Calculated properties

1. polar orthorhombic (Pca21) ZrO2 with Ba on 3.12% of the cation sites and compensating vacancies on 1.56% of the O sites, (001) film at +1% biaxial strain, one quasi-random Zr31BaO63 cell, uniform polarization reversal with the polar and spacer layers swapping roles: HSE06 on r²SCAN+rVV10 geometries (remark: not checked against measurements; may be too low, as this method's own top may lie elsewhere) transition-state energy for polarization switching, relative to the initial polar state 16.5 meV per formula unit
2. polar o-Hf0.5Zr0.5O2 with 6.25% of the cations replaced by Sc and 1.56% of the O sites left vacant as compensation, (001) layer under equibiaxial strain of -2%, one Hf15Zr15Sc2O63 special quasi-random cell, domain-wall-free switching with interchange of spacer and polar sublayers: r2SCAN meta-GGA (remark: not checked against measurements) transition-state energy for polarization switching, relative to the initial polar state 57.1 meV per formula unit, ΔE(reversed − initial), same dopant site occupancy 18.1 meV per formula unit, ferroelectric polarization Ps along c, half of the total reversal 2P_s 54.3 μC/cm²
3. wurtzite GaN alloyed with Sc at 41.7% of the cation sites, (0001) film, equibiaxial strain -1%, one SQS realization (Ga28Sc20N48), lowest unconstrained path found for polarization switching in 48 f.u.: r2SCAN meta-GGA (remark: not checked against measurements) transition-state energy for polarization switching, relative to the initial polar state 76.0 meV per formula unit
4. polar orthorhombic (Pca21) ZrO2 with Y on 6.25% of the cation sites and Ta on 6.25% of the cation sites, (001) film at +2% biaxial strain, one quasi-random Zr28Y2Ta2O64 cell, lowest unconstrained path found for polarization reversal in 32 formula units: r²SCAN+rVV10 (remark: not checked against measurements; the path passes a structure below both polar states; its saddle is one of uniform reversal) transition-state energy for polarization switching, relative to the initial polar state 12.1 meV per formula unit
5. wurtzite GaN alloyed with B at 16.7% of the cation sites, biaxially strained (0%) (0001) film, single Ga40B8N48 SQS, coherent polarization reversal through the layered hexagonal phase: DFT-LDA (remark: not checked against measurements) transition-state energy for polarization switching, relative to the initial polar state 437.0 meV per formula unit, ΔE(reversed − initial), same dopant site occupancy 2.5 meV per formula unit
6. wurtzite GaN alloyed with Dy at 16.7% of the cation sites, fully relaxed, one Ga40Dy8N48 SQS, lowest unconstrained polarization switching pathway found for 48 f.u.: DFT-LDA (remark: not checked against measurements) transition-state energy for polarization switching, relative to the initial polar state 93.4 meV per formula unit
7. wurtzite GaN alloyed with Sc at 25% of the cation sites, (0001) film, equibiaxial strain +1%, one SQS realization (Ga36Sc12N48), lowest unconstrained path found for polarization switching in 48 f.u.: DFT (PBEsol) (remark: not checked against measurements) transition-state energy for polarization switching, relative to the initial polar state 84.7 meV per formula unit
8. Mg-Hf co-doped wurtzite AlN with 4.17% Mg and 4.17% Hf on the cation sites, zero stress, single Al44Mg2Hf2N48 SQS, homogeneous polarization switching via the nonpolar h-BN-like phase: HSE06 on r²SCAN+rVV10 geometries (remark: not checked against measurements) transition-state energy for polarization switching, relative to the initial polar state 186.3 meV per formula unit
9. polar orthorhombic (Pca21) Hf0.5Zr0.5O2 with Ca on 3.12% of the cation sites and compensating vacancies on 1.56% of the O sites, (111) film at +1% biaxial strain, one quasi-random Zr16Hf15CaO63 cell, uniform polarization reversal with oxygen crossing the cation planes, through Pbcm: HSE06 on r²SCAN+rVV10 geometries (remark: not checked against measurements) transition-state energy for polarization switching, relative to the initial polar state 179.9 meV per formula unit
10. wurtzite Al0.75Sc0.25N alloyed with Lu at 4.17% of the cation sites, zero stress, single Al34Sc12Lu2N48 SQS, homogeneous polarization switching via the nonpolar h-BN-like phase: r²SCAN+rVV10 (remark: not checked against measurements) transition-state energy for polarization switching, relative to the initial polar state 120.9 meV per formula unit, ΔE(reversed − initial), same dopant site occupancy 6.6 meV per formula unit, ferroelectric polarization Ps along c, half of the total reversal 2P_s 114.1 μC/cm²
11. polar o-ZrO2 with 6.25% of the cations replaced by Sc and 1.56% of the O sites left vacant as compensation, (111)-oriented film at 0% epitaxial strain, biaxial, one Zr30Sc2O63 special quasirandom structure, uniform switching through the Pbcm phase, oxygen ions passing through the cation planes: DFT-LDA (remark: not checked against measurements) transition-state energy for polarization switching, relative to the initial polar state 137.7 meV per formula unit, ΔE(reversed − initial), same dopant site occupancy 1.4 meV per formula unit, ferroelectric polarization Ps along c, half of the total reversal 2P_s 66.4 μC/cm²
12. polar orthorhombic (Pca21) HfO2 with Nb on 12.5% of the cation sites and N on 6.25% of the anion sites, stress-free, one quasi-random Hf28Nb4O60N4 cell, uniform polarization reversal through the tetragonal structure: DFT (PBEsol) (remark: not checked against measurements; the tetragonal structure is distorted) transition-state energy for polarization switching, relative to the initial polar state 74.9 meV per formula unit, ΔE(reversed − initial), same dopant site occupancy 3.1 meV per formula unit, ferroelectric polarization Ps along c, half of the total reversal 2P_s 55.3 μC/cm²
13. polar o-ZrO2 with 6.25% of the cations replaced by Y and 1.56% of the O sites left vacant as compensation, (111) layer under equibiaxial strain of +1%, one Zr30Y2O63 special quasi-random cell, domain-wall-free switching with interchange of spacer and polar sublayers: r2SCAN meta-GGA (remark: not checked against measurements) transition-state energy for polarization switching, relative to the initial polar state 25.4 meV per formula unit, ΔE(reversed − initial), same dopant site occupancy 12.4 meV per formula unit, ferroelectric polarization Ps along c, half of the total reversal 2P_s 42.6 μC/cm²
14. polar orthorhombic (Pca21) HfO2 with Al on 6.25% of the cation sites, Sc on 6.25% of the cation sites and compensating vacancies on 3.12% of the O sites, stress-free, one quasi-random Hf28Al2Sc2O62 cell, uniform polarization reversal through the tetragonal structure: r²SCAN+rVV10 (remark: not checked against measurements; the tetragonal structure is distorted) transition-state energy for polarization switching, relative to the initial polar state 33.5 meV per formula unit, ΔE(reversed − initial), same dopant site occupancy -6.2 meV per formula unit, ferroelectric polarization Ps along c, half of the total reversal 2P_s 41.4 μC/cm²
15. wurtzite GaN alloyed with B at 4.17% of the cation sites, (0001) film, equibiaxial strain +2%, one SQS realization (Ga46B2N48), lowest unconstrained path found for polarization switching in 48 f.u.: DFT-LDA (remark: not checked against measurements) transition-state energy for polarization switching, relative to the initial polar state 105.9 meV per formula unit
16. polar orthorhombic (Pca21) HfO2 with Ca on 6.25% of the cation sites and Mo on 6.25% of the cation sites, fully relaxed, one Hf28Ca2Mo2O64 SQS, lowest unconstrained polarization switching pathway found for 32 f.u.: r²SCAN+rVV10 (remark: not checked against measurements; the saddle is unconfirmed) transition-state energy for polarization switching, relative to the initial polar state 28.0 meV per formula unit
17. polar Pca2₁ phase of ZrO2 with 6.25 cat.% Ge, Zr30Ge2O64 SQS (one configuration), (111) film strained biaxially by 0%, collective polarization reversal, o-t-o path: r²SCAN+rVV10 (remark: not checked against measurements) transition-state energy for polarization switching, relative to the initial polar state 19.2 meV per formula unit, ΔE(reversed − initial), same dopant site occupancy 10.2 meV per formula unit, ferroelectric polarization Ps along c, half of the total reversal 2P_s 43.6 μC/cm², OOP spontaneous polarization 25.5 μC/cm²
18. wurtzite AlN with In on 33.3% of the cation sites, (0001) film at +2% biaxial strain, one quasi-random Al32In16N48 cell, lowest unconstrained path found for polarization reversal in 48 formula units: r²SCAN+rVV10 (remark: not checked against measurements) transition-state energy for polarization switching, relative to the initial polar state 87.0 meV per formula unit
19. yttrium- and cerium-doped Pca2_1 HfO2 with the two dopants on 6.25% and 3.12% of the cation sites respectively and 1.56% of the O sites vacant for charge compensation, no applied stress, one quasirandom Hf29Y2CeO63 supercell, single-domain homogeneous reversal, Pbcm-mediated, O crossing from one side of the cation planes to the other: DFT-LDA (remark: not checked against measurements) transition-state energy for polarization switching, relative to the initial polar state 161.5 meV per formula unit, ΔE(reversed − initial), same dopant site occupancy 14.5 meV per formula unit, ferroelectric polarization Ps along c, half of the total reversal 2P_s 68.5 μC/cm²
20. polar orthorhombic (Pca21) ZrO2 with Y on 6.25% of the cation sites and Ta on 6.25% of the cation sites, zero stress, single Zr28Y2Ta2O64 SQS cell, homogeneous polarization switching with polar and spacer layers interchanged: r²SCAN+rVV10 (remark: not checked against measurements; the band's highest image may be no saddle; another path to the same state is lower) transition-state energy for polarization switching, relative to the initial polar state 97.4 meV per formula unit
21. polar o-Hf0.5Zr0.5O2 with 3.12% of the cations replaced by Mg and 1.56% of the O sites left vacant as compensation, (001) layer under equibiaxial strain of -3%, one Zr16Hf15MgO63 special quasi-random cell, domain-wall-free switching with interchange of spacer and polar sublayers: r²SCAN+rVV10 (remark: not checked against measurements) transition-state energy for polarization switching, relative to the initial polar state 68.2 meV per formula unit, ΔE(reversed − initial), same dopant site occupancy 28.6 meV per formula unit, ferroelectric polarization Ps along c, half of the total reversal 2P_s 59.6 μC/cm²
22. polar orthorhombic (Pca21) Hf0.5Zr0.5O2 with Fe on 12.5% of the cation sites and compensating vacancies on 3.12% of the O sites, stress-free, one quasi-random Hf14Zr14Fe4O62 cell, uniform polarization reversal through the tetragonal structure: r2SCAN meta-GGA (remark: not checked against measurements) transition-state energy for polarization switching, relative to the initial polar state 69.6 meV per formula unit, ΔE(reversed − initial), same dopant site occupancy 61.1 meV per formula unit, ferroelectric polarization Ps along c, half of the total reversal 2P_s 38.8 μC/cm²
23. wurtzite AlN alloyed with In at 33.3% of the cation sites, fully relaxed, one Al32In16N48 SQS, lowest unconstrained polarization switching pathway found for 48 f.u.: HSE06 on r²SCAN+rVV10 geometries (remark: not checked against measurements) transition-state energy for polarization switching, relative to the initial polar state 87.4 meV per formula unit
24. wurtzite GaN with B on 8.33% of the cation sites, stress-free, one quasi-random Ga44B4N48 cell, uniform polarization reversal through the layered hexagonal structure: r2SCAN meta-GGA (remark: not checked against measurements) transition-state energy for polarization switching, relative to the initial polar state 433.1 meV per formula unit, ΔE(reversed − initial), same dopant site occupancy -0.1 meV per formula unit